Simulation summary

r2SCAN ΔSCF on r2SCAN+rVV10 geometries predicts that an N atom (in a molecule with no bond to the surface; bonded to 2 C and Si; one of 2 alike) of intact adsorbed SiH2(NEt2)2 on a-SiO2 (4.1 Si-CH3/nm²) (surface coverage 0.69 nm⁻²) (remark: not checked against measurements; one small patch, and a learned potential made the glass) has a core-level N 1s binding-energy shift (relative to N bonded to 2 C and Si in gaseous SiH2(NEt2)2) of -0.93 eV, an initial-state part of the N 1s shift (relative to N bonded to 2 C and Si in gaseous SiH2(NEt2)2) of -0.26 eV and a final-state (screening) part of the N 1s shift (relative to N bonded to 2 C and Si in gaseous SiH2(NEt2)2) of -0.67 eV.